Calculated properties

1. PtCu (space group P-6m2), on the lattice of NiPt: r²SCAN mean Fermi velocity 7.975 10⁵ m/s
2. In3Y (space group Pm-3m), at 10 GPa: PBE (remark: doubtful) mean Fermi velocity 6.719 10⁵ m/s
3. MgGePBi (space group R3m), +0.8% uniaxial strain along [1-100]: PBE+SOC mean Fermi velocity 6.732 10⁵ m/s
4. InLi (space group R-3m): PBEsol+SOC (remark: doubtful) mean Fermi velocity 8.303 10⁵ m/s
5. BiSe (space group Fm-3m): r²SCAN+D4 (remark: doubtful) mean Fermi velocity 10.27 10⁵ m/s
6. B2 CoAl (space group Pm-3m): PBE (remark: doubtful) mean Fermi velocity 2.929 10⁵ m/s
7. Ru3Cu (space group R-3m), on the lattice of CuAl3: PBE (remark: doubtful) mean Fermi velocity 4.142 10⁵ m/s
8. Al2Ga (space group P-3m1), -2.4% biaxial strain in the (0001) plane: r²SCAN (remark: doubtful) mean Fermi velocity 13.76 10⁵ m/s
9. CsCl-type AuLi, +1.5% shear strain between [001] and [110]: PBE+D3(BJ) (remark: doubtful) mean Fermi velocity 8.486 10⁵ m/s
10. VTiSi2 (space group Cmmm): PBE (remark: doubtful) mean Fermi velocity 3.329 10⁵ m/s
11. AlAuAsCl (space group P3m1): PBE+rVV10L (remark: doubtful) mean Fermi velocity 4.262 10⁵ m/s
12. FeMnSe2 (space group P-3m1), -1.6% uniaxial strain along [0001]: PBE mean Fermi velocity 3.020 10⁵ m/s, largest spin moment on one atom 3.680 μB, energy relative to the unstrained cell 1.522 meV/atom, uniaxial stress, positive in tension -1.761 GPa